PBEsol gives MgCdHg2Te4 in Pmm2 an enthalpy of formation of -0.4 eV per atom.
MACE-MPA-0 (machine-learned potential) gives MnCu2TeO6 in R3, #146 an elastic tensor component C44 of 12.62 GPa, a polycrystalline Poisson's ratio ν (Hill average) of 0.437, a vL (polycrystal) of 5.396 km s⁻¹, a polycrystalline transverse sound velocity of 1.807 km s⁻¹ and a Debye temperature derived from elastic moduli of 272.2 K.